Relaxed structures from a DFT study of AlH3(N(CH3)3) adsorbed on Al-terminated RuAl(100) precovered with 3.1 (Cp) per nm²

They can include metastable forms and reference structures, such as a clean host or a free molecule. Learned potentials proposed many of the starting structures, and made any amorphous part.

A slab (Al73C28H37NRu54), relaxed in rev-vdW-DF2 with the first 72 atoms held:
193
Lattice="12.6974 0 0 0 12.6974 0 0 0 30" pbc="T T F"
Al 0 0 6
Al 4.233 0 6
Al 8.465 0 6
Al 2.116 2.116 6
Al 6.349 2.116 6
Al 10.581 2.116 6
Al 0 4.233 6
Al 4.233 4.233 6
Al 8.465 4.233 6
Al 2.116 6.349 6
Al 6.349 6.349 6
Al 10.581 6.349 6
Al 0 8.465 6
Al 4.233 8.465 6
Al 8.465 8.465 6
Al 2.116 10.581 6
Al 6.349 10.581 6
Al 10.581 10.581 6
Ru 2.116 0 7.496
Ru 6.349 0 7.496
Ru 10.581 0 7.496
Ru 0 2.116 7.496
Ru 4.233 2.116 7.496
Ru 8.465 2.116 7.496
Ru 2.116 4.233 7.496
Ru 6.349 4.233 7.496
Ru 10.581 4.233 7.496
Ru 0 6.349 7.496
Ru 4.233 6.349 7.496
Ru 8.465 6.349 7.496
Ru 2.116 8.465 7.496
Ru 6.349 8.465 7.496
Ru 10.581 8.465 7.496
Ru 0 10.581 7.496
Ru 4.233 10.581 7.496
Ru 8.465 10.581 7.496
Al 0 0 8.993
Al 4.233 0 8.993
Al 8.465 0 8.993
Al 2.116 2.116 8.993
Al 6.349 2.116 8.993
Al 10.581 2.116 8.993
Al 0 4.233 8.993
Al 4.233 4.233 8.993
Al 8.465 4.233 8.993
Al 2.116 6.349 8.993
Al 6.349 6.349 8.993
Al 10.581 6.349 8.993
Al 0 8.465 8.993
Al 4.233 8.465 8.993
Al 8.465 8.465 8.993
Al 2.116 10.581 8.993
Al 6.349 10.581 8.993
Al 10.581 10.581 8.993
Ru 2.116 0 10.489
Ru 6.349 0 10.489
Ru 10.581 0 10.489
Ru 0 2.116 10.489
Ru 4.233 2.116 10.489
Ru 8.465 2.116 10.489
Ru 2.116 4.233 10.489
Ru 6.349 4.233 10.489
Ru 10.581 4.233 10.489
Ru 0 6.349 10.489
Ru 4.233 6.349 10.489
Ru 8.465 6.349 10.489
Ru 2.116 8.465 10.489
Ru 6.349 8.465 10.489
Ru 10.581 8.465 10.489
Ru 0 10.581 10.489
Ru 4.233 10.581 10.489
Ru 8.465 10.581 10.489
Al 4.247 0.014 11.977
Al 8.45 0.008 11.97
Al 2.15 2.121 11.962
Al 6.342 2.107 11.988
Al 10.563 2.128 11.95
Al 4.229 4.217 11.967
Al 8.468 4.223 11.969
Al 12.69 4.256 11.962
Al 2.109 6.364 11.97
Al 6.351 6.353 11.97
Al 10.583 6.362 11.974
Al 8.47 8.447 11.973
Al 4.228 8.451 11.966
Al 12.696 8.47 11.998
Al 2.082 10.589 11.975
Al 6.347 10.588 11.965
Al 10.616 10.578 11.97
Al 0.005 12.664 11.96
Ru 0.021 2.132 13.421
Ru 4.202 10.573 13.449
Ru 2.124 0.012 13.5
Ru 10.577 -0.001 13.48
Ru 8.463 2.09 13.546
Ru 2.113 4.225 13.513
Ru 6.351 4.215 13.49
Ru 10.568 4.234 13.537
Ru 4.228 6.349 13.508
Ru 8.466 6.34 13.526
Ru 12.694 6.34 13.538
Ru 2.092 8.514 13.545
Ru 8.492 10.575 13.45
Ru 6.359 0.029 13.575
Ru 4.223 2.091 13.584
Ru 6.347 8.448 13.557
Ru 10.601 8.504 13.552
Ru 0.006 10.564 13.621
Al 10.632 2.097 14.746
Al 6.358 10.592 14.734
Al 12.693 0.044 14.757
Al 4.26 4.232 14.781
Al 8.422 4.216 14.828
Al 6.343 6.284 14.843
Al 2.108 6.371 14.768
Al 10.585 6.37 14.796
Al 4.179 8.472 14.828
Al 8.508 8.464 14.833
Al 2.066 2.101 14.883
Al 12.685 4.196 14.866
Al 10.556 10.649 14.922
Al 4.211 12.646 14.888
Al 8.516 12.66 14.916
Al 6.348 2.152 14.958
Al 0.004 8.408 15.007
Al 2.142 10.668 14.96
H 4.545 8.408 16.537
Al 6.331 8.454 16.509
H 6.325 6.763 16.564
H 8.126 8.415 16.569
H 4.983 11.376 16.765
H 2.953 9.727 16.927
H 9.415 9.884 16.902
H 7.657 11.806 16.948
C 0.036 8.45 17.136
H 0.127 9.542 17.092
C 2.839 10.796 17.148
C 9.707 10.917 17.104
C 8.725 12.003 17.113
C 1.553 2.129 17.151
C 6.522 2.338 17.15
H 8.715 2.882 17.234
C 1.259 3.518 17.168
C 12.551 3.683 17.165
H 1.989 4.325 17.182
C 4.01 11.673 17.173
H 6.555 1.259 17.329
C 0.3 1.434 17.276
C 11.97 2.376 17.274
C 7.677 3.201 17.291
H 12.032 4.624 17.338
H 0.193 0.358 17.421
H 2.52 1.682 17.383
H 10.911 2.158 17.416
C 5.383 3.153 17.491
H 10.506 8.214 17.486
H 4.357 2.797 17.566
C 7.237 4.484 17.607
C 11.515 7.838 17.641
H 2.185 7.871 17.568
C 5.814 4.455 17.726
H 7.884 5.351 17.732
C 1.123 7.654 17.684
H 5.167 5.301 17.951
C 10.714 11.264 18.035
C 9.179 0.245 18.079
C 2.017 11.215 18.241
C 3.849 12.57 18.247
H 11.574 10.648 18.286
H 8.651 1.146 18.38
C 0.585 6.606 18.409
C 11.854 6.717 18.38
H 4.556 0.651 18.537
H 1.084 10.743 18.542
N 6.304 8.699 18.642
H 6.148 10.816 18.626
C 10.403 12.511 18.605
H 7.825 10.18 18.721
H 4.532 7.541 18.84
H 8.201 7.763 18.82
H 4.275 9.311 18.797
H 1.145 5.82 18.915
H 11.154 6.037 18.867
C 2.618 12.298 18.885
H 6.794 6.678 19.058
C 6.791 10.04 19.058
C 4.927 8.511 19.169
H 11.016 0.357 19.322
C 7.194 7.678 19.251
H 2.193 0.168 19.712
H 6.754 10.119 20.159
H 7.251 7.84 20.341
H 4.947 8.542 20.272

A slab (Al73C28H37NRu54), relaxed in rev-vdW-DF2 with the first 72 atoms held:
193
Lattice="12.6974 0 0 0 12.6974 0 0 0 30" pbc="T T F"
Al 0 0 6
Al 4.233 0 6
Al 8.465 0 6
Al 2.116 2.116 6
Al 6.349 2.116 6
Al 10.581 2.116 6
Al 0 4.233 6
Al 4.233 4.233 6
Al 8.465 4.233 6
Al 2.116 6.349 6
Al 6.349 6.349 6
Al 10.581 6.349 6
Al 0 8.465 6
Al 4.233 8.465 6
Al 8.465 8.465 6
Al 2.116 10.581 6
Al 6.349 10.581 6
Al 10.581 10.581 6
Ru 2.116 0 7.496
Ru 6.349 0 7.496
Ru 10.581 0 7.496
Ru 0 2.116 7.496
Ru 4.233 2.116 7.496
Ru 8.465 2.116 7.496
Ru 2.116 4.233 7.496
Ru 6.349 4.233 7.496
Ru 10.581 4.233 7.496
Ru 0 6.349 7.496
Ru 4.233 6.349 7.496
Ru 8.465 6.349 7.496
Ru 2.116 8.465 7.496
Ru 6.349 8.465 7.496
Ru 10.581 8.465 7.496
Ru 0 10.581 7.496
Ru 4.233 10.581 7.496
Ru 8.465 10.581 7.496
Al 0 0 8.993
Al 4.233 0 8.993
Al 8.465 0 8.993
Al 2.116 2.116 8.993
Al 6.349 2.116 8.993
Al 10.581 2.116 8.993
Al 0 4.233 8.993
Al 4.233 4.233 8.993
Al 8.465 4.233 8.993
Al 2.116 6.349 8.993
Al 6.349 6.349 8.993
Al 10.581 6.349 8.993
Al 0 8.465 8.993
Al 4.233 8.465 8.993
Al 8.465 8.465 8.993
Al 2.116 10.581 8.993
Al 6.349 10.581 8.993
Al 10.581 10.581 8.993
Ru 2.116 0 10.489
Ru 6.349 0 10.489
Ru 10.581 0 10.489
Ru 0 2.116 10.489
Ru 4.233 2.116 10.489
Ru 8.465 2.116 10.489
Ru 2.116 4.233 10.489
Ru 6.349 4.233 10.489
Ru 10.581 4.233 10.489
Ru 0 6.349 10.489
Ru 4.233 6.349 10.489
Ru 8.465 6.349 10.489
Ru 2.116 8.465 10.489
Ru 6.349 8.465 10.489
Ru 10.581 8.465 10.489
Ru 0 10.581 10.489
Ru 4.233 10.581 10.489
Ru 8.465 10.581 10.489
Al 10.569 6.353 11.941
Al 4.232 0.019 11.955
Al 2.124 2.134 11.981
Al 6.334 2.103 11.961
Al 10.591 2.095 11.975
Al 0.021 4.217 11.959
Al 4.211 4.244 11.985
Al 8.462 4.244 11.95
Al 2.146 6.327 11.976
Al 6.338 6.361 11.974
Al 4.238 8.428 11.973
Al 8.46 8.47 11.984
Al 12.694 8.489 11.958
Al 2.1 10.586 11.953
Al 6.374 10.583 11.966
Al 10.573 10.6 11.993
Al 8.48 12.677 11.989
Al 12.678 12.691 11.987
Ru 0.019 6.367 13.429
Ru 4.248 10.559 13.424
Ru 2.113 0.039 13.523
Ru 6.344 0.011 13.523
Ru 0.035 2.111 13.522
Ru 4.219 2.126 13.54
Ru 8.446 2.108 13.49
Ru 6.331 4.214 13.454
Ru 10.568 4.244 13.487
Ru 2.118 8.446 13.509
Ru 6.359 8.474 13.527
Ru 10.568 8.455 13.501
Ru 0.009 10.564 13.531
Ru 10.574 0.002 13.635
Ru 2.151 4.214 13.596
Ru 4.199 6.358 13.607
Ru 8.483 6.374 13.555
Ru 8.436 10.553 13.561
Al 12.694 4.267 14.732
Al 2.159 10.586 14.731
Al 4.229 12.654 14.75
Al 10.583 2.18 14.785
Al 8.415 4.227 14.76
Al 6.349 6.327 14.752
Al 10.652 6.35 14.771
Al 10.577 10.506 14.833
Al 6.345 2.137 14.879
Al 4.306 4.238 14.941
Al 2.035 6.336 14.92
Al 12.684 8.434 14.851
Al 4.232 8.515 14.892
Al 6.295 10.6 14.888
Al 0.055 12.668 14.868
Al 8.39 12.679 14.874
Al 8.447 8.481 15.032
Al 2.156 2.131 15.055
Al 10.577 12.606 16.465
H 10.612 10.895 16.588
H 8.772 12.615 16.581
H 12.342 12.599 16.564
H 0.694 2.12 16.748
H 9.92 8.319 16.713
C 8.904 8.353 17.137
H 4.326 1.948 17.197
C 1.708 2.007 17.175
C 6.505 2.454 17.203
C 5.113 2.699 17.198
C 4.902 4.105 17.243
C 1.404 6.418 17.195
C 1.035 7.8 17.233
H 6.387 8.483 17.163
C 4.224 9.019 17.24
C 5.619 9.252 17.169
C 5.844 10.653 17.157
H 6.961 1.472 17.341
C 0.184 5.673 17.346
C 12.334 7.898 17.302
H 1.722 8.637 17.251
H 6.811 11.123 17.339
C 4.571 11.289 17.348
H 1.852 12.452 17.262
C 7.163 3.727 17.389
C 6.184 4.718 17.42
H 8.519 6.143 17.387
C 11.809 6.563 17.387
C 3.589 10.303 17.409
H 0.104 4.592 17.466
H 3.952 4.564 17.512
H 2.398 6.049 17.461
H 3.784 8.052 17.489
H 11.776 8.82 17.469
H 4.407 12.354 17.51
H 8.234 3.866 17.554
H 6.355 5.782 17.584
H 10.77 6.306 17.593
H 2.534 10.474 17.625
C 2.026 0.705 17.761
C 8.436 7.143 17.807
H 8.919 10.462 17.918
C 8.669 9.421 18.101
H 10.858 2.463 18.168
C 2.054 2.967 18.223
H 1.912 4.04 18.172
N 10.616 0.381 18.529
H 12.384 1.557 18.46
H 8.728 1.337 18.651
C 11.335 1.665 18.758
H 12.366 11.913 18.797
C 2.591 0.889 19.004
C 7.893 7.484 19.028
H 8.69 12.275 18.964
C 9.259 0.501 19.121
H 10.823 11.04 19.108
C 8.043 8.902 19.212
C 11.359 11.991 19.227
C 2.598 2.297 19.294
H 2.987 0.106 19.651
H 7.418 6.802 19.733
H 11.292 1.928 19.828
H 7.681 9.466 20.071
H 9.348 0.694 20.203
H 2.994 2.755 20.2
H 11.444 12.233 20.299

A slab (Al73C28H37NRu54), relaxed in rev-vdW-DF2 with the first 72 atoms held:
193
Lattice="12.6974 0 0 0 12.6974 0 0 0 30" pbc="T T F"
Al 0 0 6
Al 4.233 0 6
Al 8.465 0 6
Al 2.116 2.116 6
Al 6.349 2.116 6
Al 10.581 2.116 6
Al 0 4.233 6
Al 4.233 4.233 6
Al 8.465 4.233 6
Al 2.116 6.349 6
Al 6.349 6.349 6
Al 10.581 6.349 6
Al 0 8.465 6
Al 4.233 8.465 6
Al 8.465 8.465 6
Al 2.116 10.581 6
Al 6.349 10.581 6
Al 10.581 10.581 6
Ru 2.116 0 7.496
Ru 6.349 0 7.496
Ru 10.581 0 7.496
Ru 0 2.116 7.496
Ru 4.233 2.116 7.496
Ru 8.465 2.116 7.496
Ru 2.116 4.233 7.496
Ru 6.349 4.233 7.496
Ru 10.581 4.233 7.496
Ru 0 6.349 7.496
Ru 4.233 6.349 7.496
Ru 8.465 6.349 7.496
Ru 2.116 8.465 7.496
Ru 6.349 8.465 7.496
Ru 10.581 8.465 7.496
Ru 0 10.581 7.496
Ru 4.233 10.581 7.496
Ru 8.465 10.581 7.496
Al 0 0 8.993
Al 4.233 0 8.993
Al 8.465 0 8.993
Al 2.116 2.116 8.993
Al 6.349 2.116 8.993
Al 10.581 2.116 8.993
Al 0 4.233 8.993
Al 4.233 4.233 8.993
Al 8.465 4.233 8.993
Al 2.116 6.349 8.993
Al 6.349 6.349 8.993
Al 10.581 6.349 8.993
Al 0 8.465 8.993
Al 4.233 8.465 8.993
Al 8.465 8.465 8.993
Al 2.116 10.581 8.993
Al 6.349 10.581 8.993
Al 10.581 10.581 8.993
Ru 2.116 0 10.489
Ru 6.349 0 10.489
Ru 10.581 0 10.489
Ru 0 2.116 10.489
Ru 4.233 2.116 10.489
Ru 8.465 2.116 10.489
Ru 2.116 4.233 10.489
Ru 6.349 4.233 10.489
Ru 10.581 4.233 10.489
Ru 0 6.349 10.489
Ru 4.233 6.349 10.489
Ru 8.465 6.349 10.489
Ru 2.116 8.465 10.489
Ru 6.349 8.465 10.489
Ru 10.581 8.465 10.489
Ru 0 10.581 10.489
Ru 4.233 10.581 10.489
Ru 8.465 10.581 10.489
Al 0 0.023 11.996
Al 2.1 2.107 11.975
Al 6.346 2.131 11.956
Al 10.611 2.109 11.978
Al 4.24 4.242 11.976
Al 8.454 4.244 11.962
Al 12.69 4.185 11.97
Al 2.155 6.342 11.956
Al 6.349 6.347 11.993
Al 10.549 6.351 11.963
Al 4.238 8.462 11.977
Al 8.461 8.468 11.985
Al 12.681 8.493 11.95
Al 2.13 10.593 11.967
Al 6.348 10.583 11.982
Al 10.573 10.581 11.966
Al 4.226 12.684 11.982
Al 8.466 12.674 11.974
Ru 12.694 6.339 13.373
Ru 2.105 0.025 13.529
Ru 6.346 0.021 13.521
Ru 10.595 0.014 13.524
Ru 4.231 2.131 13.495
Ru 8.48 2.101 13.456
Ru 2.095 4.241 13.455
Ru 10.599 4.226 13.483
Ru 6.33 4.261 13.549
Ru 8.477 6.348 13.546
Ru 2.106 8.429 13.454
Ru 6.335 8.448 13.504
Ru 10.583 8.441 13.532
Ru -0.001 10.597 13.501
Ru 0.005 2.113 13.63
Ru 4.235 6.322 13.577
Ru 4.241 10.579 13.58
Ru 8.474 10.587 13.564
Al 6.361 2.139 14.773
Al 8.479 4.205 14.759
Al 0.019 8.417 14.818
Al 4.196 8.398 14.845
Al 2.09 10.54 14.758
Al 6.399 10.601 14.818
Al 10.595 10.571 14.771
Al 4.221 0.064 14.874
Al 8.466 0.051 14.891
Al 10.547 2.144 14.912
Al 2.16 2.167 14.87
Al 4.181 4.21 14.921
Al 2.049 6.329 14.925
Al 10.63 6.307 14.919
Al 8.445 8.438 14.87
Al 12.696 4.281 14.967
Al 6.401 6.356 14.996
Al 12.688 12.69 15.023
H 4.279 8.761 16.535
Al 4.292 10.544 16.49
H 6.013 10.651 16.551
H 4.262 12.285 16.588
C 0.01 5.202 16.815
C 1.192 6.231 16.839
H 1.381 12.224 16.752
C 11.44 6.075 16.871
H 6.603 8.943 16.861
H 12.475 10.09 17.004
C 9.876 0.64 17.129
C 10.229 2.023 17.13
C 3.781 4.097 17.096
C 0.547 7.54 17.123
H 10.57 12.505 17.067
C 2.648 3.201 17.192
H 1.605 3.506 17.161
H 3.71 5.178 17.223
C 6.508 6.721 17.202
C 11.871 7.412 17.22
C 7.108 8.04 17.181
C 0.35 12.276 17.152
C 8.477 0.53 17.273
H 11.237 2.391 17.337
H 5.422 6.593 17.283
C 9.025 2.756 17.414
H 10.579 5.668 17.41
H 1.095 8.443 17.403
C 3.132 1.937 17.546
C 7.97 1.856 17.497
C 4.928 3.337 17.482
H 5.928 3.749 17.548
H 11.192 8.229 17.476
H 7.936 12.297 17.463
H 8.973 3.834 17.572
H 1.968 5.991 17.583
C 12.435 11.014 17.574
H 2.522 1.053 17.696
C 4.54 2.019 17.717
H 6.944 2.096 17.737
H 0.041 4.542 17.704
C 8.352 7.988 17.812
H 5.188 1.184 17.97
C 7.419 5.912 17.983
H 9.025 8.835 17.956
C 0.129 0.486 18.268
H 0.485 1.514 18.326
H 7.239 4.891 18.308
C 8.529 6.666 18.325
H 2.897 8.65 18.597
N 4.117 10.39 18.619
H 4.653 8.335 18.735
H 2.07 10.986 18.698
C 11.83 11.196 18.802
H 9.376 6.324 18.915
H 6.207 10.133 18.913
H 5.649 11.836 18.893
H 3.264 12.311 18.891
C 3.835 8.995 19.05
C 3.036 11.269 19.139
C 5.407 10.817 19.223
C 12.079 12.542 19.235
H 11.249 10.452 19.348
H 3.739 8.964 20.148
H 11.704 0.293 20.154
H 2.974 11.171 20.236
H 5.323 10.805 20.323

A slab (Al73C28H37NRu54), relaxed in rev-vdW-DF2 with the first 72 atoms held:
193
Lattice="12.6974 0 0 0 12.6974 0 0 0 30" pbc="T T F"
Al 0 0 6
Al 4.233 0 6
Al 8.465 0 6
Al 2.116 2.116 6
Al 6.349 2.116 6
Al 10.581 2.116 6
Al 0 4.233 6
Al 4.233 4.233 6
Al 8.465 4.233 6
Al 2.116 6.349 6
Al 6.349 6.349 6
Al 10.581 6.349 6
Al 0 8.465 6
Al 4.233 8.465 6
Al 8.465 8.465 6
Al 2.116 10.581 6
Al 6.349 10.581 6
Al 10.581 10.581 6
Ru 2.116 0 7.496
Ru 6.349 0 7.496
Ru 10.581 0 7.496
Ru 0 2.116 7.496
Ru 4.233 2.116 7.496
Ru 8.465 2.116 7.496
Ru 2.116 4.233 7.496
Ru 6.349 4.233 7.496
Ru 10.581 4.233 7.496
Ru 0 6.349 7.496
Ru 4.233 6.349 7.496
Ru 8.465 6.349 7.496
Ru 2.116 8.465 7.496
Ru 6.349 8.465 7.496
Ru 10.581 8.465 7.496
Ru 0 10.581 7.496
Ru 4.233 10.581 7.496
Ru 8.465 10.581 7.496
Al 0 0 8.993
Al 4.233 0 8.993
Al 8.465 0 8.993
Al 2.116 2.116 8.993
Al 6.349 2.116 8.993
Al 10.581 2.116 8.993
Al 0 4.233 8.993
Al 4.233 4.233 8.993
Al 8.465 4.233 8.993
Al 2.116 6.349 8.993
Al 6.349 6.349 8.993
Al 10.581 6.349 8.993
Al 0 8.465 8.993
Al 4.233 8.465 8.993
Al 8.465 8.465 8.993
Al 2.116 10.581 8.993
Al 6.349 10.581 8.993
Al 10.581 10.581 8.993
Ru 2.116 0 10.489
Ru 6.349 0 10.489
Ru 10.581 0 10.489
Ru 0 2.116 10.489
Ru 4.233 2.116 10.489
Ru 8.465 2.116 10.489
Ru 2.116 4.233 10.489
Ru 6.349 4.233 10.489
Ru 10.581 4.233 10.489
Ru 0 6.349 10.489
Ru 4.233 6.349 10.489
Ru 8.465 6.349 10.489
Ru 2.116 8.465 10.489
Ru 6.349 8.465 10.489
Ru 10.581 8.465 10.489
Ru 0 10.581 10.489
Ru 4.233 10.581 10.489
Ru 8.465 10.581 10.489
Al 4.247 0.013 11.977
Al 8.45 0.008 11.971
Al 2.15 2.122 11.961
Al 6.342 2.106 11.989
Al 10.561 2.127 11.95
Al 4.228 4.216 11.969
Al 8.467 4.222 11.969
Al 12.691 4.257 11.962
Al 2.108 6.363 11.971
Al 6.351 6.352 11.97
Al 10.584 6.362 11.974
Al 4.228 8.45 11.966
Al 8.47 8.446 11.972
Al 12.695 8.469 12
Al 2.081 10.587 11.974
Al 6.348 10.588 11.965
Al 10.616 10.578 11.971
Al 0.004 12.662 11.959
Ru 0.019 2.13 13.413
Ru 4.202 10.572 13.448
Ru 2.123 0.01 13.496
Ru 10.576 -0.001 13.48
Ru 8.463 2.088 13.549
Ru 2.114 4.224 13.517
Ru 6.35 4.212 13.491
Ru 10.567 4.233 13.535
Ru 4.226 6.347 13.51
Ru 8.466 6.34 13.526
Ru 12.693 6.338 13.54
Ru 2.093 8.51 13.544
Ru 8.492 10.574 13.45
Ru 6.356 0.026 13.576
Ru 4.221 2.087 13.585
Ru 6.347 8.446 13.556
Ru 10.6 8.503 13.552
Ru 0.004 10.566 13.623
Al 10.634 2.096 14.748
Al 6.356 10.589 14.735
Al 12.693 0.048 14.761
Al 4.26 4.228 14.786
Al 8.422 4.215 14.825
Al 6.343 6.282 14.844
Al 2.107 6.368 14.773
Al 10.585 6.369 14.799
Al 4.179 8.47 14.827
Al 8.507 8.463 14.834
Al 2.062 2.096 14.877
Al 12.685 4.189 14.861
Al 10.556 10.649 14.924
Al 2.14 10.665 14.95
Al 4.207 12.642 14.896
Al 8.515 12.658 14.916
Al 6.346 2.149 14.959
Al 0.003 8.41 15.004
H 4.544 8.406 16.537
Al 6.33 8.452 16.511
H 6.324 6.76 16.564
H 8.124 8.415 16.57
H 4.991 11.386 16.77
H 2.961 9.737 16.905
H 9.436 9.873 16.894
H 7.657 11.772 16.928
C 1.523 2.068 17.143
C 0.035 8.445 17.136
H 0.125 9.537 17.102
C 9.716 10.908 17.105
C 8.719 11.981 17.112
C 6.492 2.323 17.151
C 1.223 3.456 17.173
C 12.515 3.615 17.169
H 1.951 4.264 17.195
C 2.851 10.8 17.154
C 4.015 11.685 17.172
H 6.518 1.244 17.328
C 0.273 1.366 17.252
C 11.938 2.306 17.258
H 8.686 2.858 17.253
C 7.648 3.18 17.306
H 11.989 4.552 17.342
H 0.169 0.29 17.402
H 2.491 1.622 17.372
H 10.88 2.082 17.403
H 4.324 2.788 17.547
C 5.352 3.142 17.48
H 10.507 8.2 17.486
C 7.211 4.466 17.616
C 11.517 7.82 17.628
H 2.186 7.863 17.554
C 5.785 4.442 17.72
H 7.86 5.33 17.745
C 1.125 7.639 17.662
H 5.14 5.291 17.941
C 9.143 0.214 18.101
C 10.701 11.254 18.061
C 11.859 6.681 18.34
H 11.565 10.646 18.317
C 2.035 11.2 18.255
C 3.858 12.569 18.262
H 8.6 1.106 18.403
C 0.59 6.571 18.363
H 4.561 0.651 18.555
N 6.303 8.695 18.642
H 1.108 10.718 18.558
H 6.161 10.812 18.631
C 10.363 12.486 18.643
H 7.834 10.164 18.725
H 11.16 5.994 18.817
H 4.525 7.546 18.841
H 8.193 7.743 18.818
H 4.277 9.318 18.796
H 1.152 5.778 18.853
C 2.636 12.282 18.907
H 6.778 6.669 19.057
C 6.8 10.031 19.062
C 7.186 7.666 19.25
C 4.925 8.514 19.169
H 10.957 0.33 19.378
H 2.214 0.139 19.744
H 6.763 10.108 20.162
H 7.246 7.827 20.34
H 4.944 8.546 20.272

A slab (Al73C28H37NRu54), relaxed in rev-vdW-DF2 with the first 72 atoms held:
193
Lattice="12.6974 0 0 0 12.6974 0 0 0 30" pbc="T T F"
Al 0 0 6
Al 4.233 0 6
Al 8.465 0 6
Al 2.116 2.116 6
Al 6.349 2.116 6
Al 10.581 2.116 6
Al 0 4.233 6
Al 4.233 4.233 6
Al 8.465 4.233 6
Al 2.116 6.349 6
Al 6.349 6.349 6
Al 10.581 6.349 6
Al 0 8.465 6
Al 4.233 8.465 6
Al 8.465 8.465 6
Al 2.116 10.581 6
Al 6.349 10.581 6
Al 10.581 10.581 6
Ru 2.116 0 7.496
Ru 6.349 0 7.496
Ru 10.581 0 7.496
Ru 0 2.116 7.496
Ru 4.233 2.116 7.496
Ru 8.465 2.116 7.496
Ru 2.116 4.233 7.496
Ru 6.349 4.233 7.496
Ru 10.581 4.233 7.496
Ru 0 6.349 7.496
Ru 4.233 6.349 7.496
Ru 8.465 6.349 7.496
Ru 2.116 8.465 7.496
Ru 6.349 8.465 7.496
Ru 10.581 8.465 7.496
Ru 0 10.581 7.496
Ru 4.233 10.581 7.496
Ru 8.465 10.581 7.496
Al 0 0 8.993
Al 4.233 0 8.993
Al 8.465 0 8.993
Al 2.116 2.116 8.993
Al 6.349 2.116 8.993
Al 10.581 2.116 8.993
Al 0 4.233 8.993
Al 4.233 4.233 8.993
Al 8.465 4.233 8.993
Al 2.116 6.349 8.993
Al 6.349 6.349 8.993
Al 10.581 6.349 8.993
Al 0 8.465 8.993
Al 4.233 8.465 8.993
Al 8.465 8.465 8.993
Al 2.116 10.581 8.993
Al 6.349 10.581 8.993
Al 10.581 10.581 8.993
Ru 2.116 0 10.489
Ru 6.349 0 10.489
Ru 10.581 0 10.489
Ru 0 2.116 10.489
Ru 4.233 2.116 10.489
Ru 8.465 2.116 10.489
Ru 2.116 4.233 10.489
Ru 6.349 4.233 10.489
Ru 10.581 4.233 10.489
Ru 0 6.349 10.489
Ru 4.233 6.349 10.489
Ru 8.465 6.349 10.489
Ru 2.116 8.465 10.489
Ru 6.349 8.465 10.489
Ru 10.581 8.465 10.489
Ru 0 10.581 10.489
Ru 4.233 10.581 10.489
Ru 8.465 10.581 10.489
Al 4.24 0.014 11.978
Al 12.688 0.012 11.966
Al 2.127 2.127 11.98
Al 6.322 2.115 11.97
Al 10.594 2.11 11.961
Al 0.009 4.232 11.98
Al 4.221 4.204 11.975
Al 8.471 4.252 11.962
Al 2.105 6.349 11.966
Al 6.368 6.348 11.966
Al 10.574 6.344 11.962
Al 0.011 8.458 11.961
Al 4.234 8.478 11.963
Al 8.45 8.461 11.969
Al 2.113 10.569 11.964
Al 6.35 10.579 11.969
Al 10.583 10.601 11.962
Al 8.462 12.678 11.967
Ru 8.447 2.104 13.441
Ru 4.25 6.342 13.44
Ru 6.321 0.011 13.527
Ru 6.346 4.226 13.51
Ru 10.604 4.237 13.526
Ru 0.004 6.325 13.542
Ru 6.377 8.447 13.539
Ru 10.56 8.493 13.456
Ru 0 10.583 13.52
Ru 4.213 10.578 13.52
Ru 8.485 10.588 13.532
Ru 2.135 12.682 13.476
Ru 4.266 2.123 13.613
Ru 12.686 2.15 13.558
Ru 2.102 4.23 13.565
Ru 8.434 6.356 13.567
Ru 2.112 8.487 13.563
Ru 10.575 12.674 13.559
Al 10.567 6.393 14.743
Al 6.348 10.577 14.73
Al 0.033 0.014 14.758
Al 8.438 0.042 14.837
Al 2.12 2.087 14.787
Al 10.522 2.109 14.768
Al 8.472 4.197 14.762
Al 4.24 4.295 14.848
Al 2.162 6.358 14.779
Al 4.253 8.411 14.78
Al 12.649 8.453 14.76
Al 6.421 2.121 14.928
Al 6.296 6.328 14.923
Al 8.515 8.474 14.913
Al 10.604 10.546 14.9
Al 2.095 10.621 14.899
Al 4.189 12.688 14.927
Al 0.018 4.251 15.053
H 11.228 4.379 16.894
C 5.916 6.263 17.126
C 7.55 0.615 17.244
C 6.888 1.898 17.162
C 12.297 4.313 17.158
C 5.078 5.091 17.23
H 4.074 10.266 17.213
C 3.393 11.114 17.242
C 3.78 12.488 17.241
H 5.444 4.071 17.308
C 9.027 8.561 17.26
C 9.31 9.953 17.259
C 10.715 10.134 17.274
H 8.566 10.743 17.265
C 1.987 11.039 17.321
H 7.04 12.352 17.296
C 8.922 0.837 17.438
H 5.841 2.035 17.447
C 7.905 2.885 17.39
C 3.754 5.502 17.424
H 6.981 6.253 17.385
C 5.049 7.39 17.354
C 10.284 7.881 17.41
C 11.304 8.827 17.413
H 4.786 0.135 17.487
C 2.58 0.555 17.46
C 9.141 2.245 17.514
H 7.741 3.954 17.525
H 10.389 6.804 17.546
C 3.736 6.927 17.502
H 8.057 8.13 17.511
H 5.394 8.417 17.481
H 1.413 10.126 17.486
H 11.23 11.077 17.462
C 1.497 12.38 17.492
H 9.682 0.072 17.585
H 2.533 1.637 17.596
H 12.488 2.096 17.574
H 2.896 4.849 17.561
H 12.369 8.63 17.557
H 10.094 2.728 17.725
H 0.014 6.478 17.681
H 2.856 7.54 17.699
H 0.455 12.656 17.662
C 0.063 3.114 17.851
C 0.174 5.426 17.91
H 8.717 5.639 18.548
C 0.907 3.487 18.877
C 0.963 4.924 18.921
H 1.454 2.814 19.537
H 10.822 4.321 19.607
H 1.57 5.508 19.613
Al 8.106 5.692 20.046
H 10.991 6.672 19.964
H 7.211 4.42 20.456
C 10.49 4.152 20.639
H 7.651 7.148 20.558
H 9.789 3.307 20.666
C 10.715 6.538 21.017
N 9.807 5.371 21.142
H 11.374 3.925 21.258
H 10.198 7.437 21.374
H 11.632 6.372 21.608
H 8.76 4.319 22.646
C 9.428 5.184 22.562
H 8.902 6.08 22.917
H 10.328 5.019 23.179
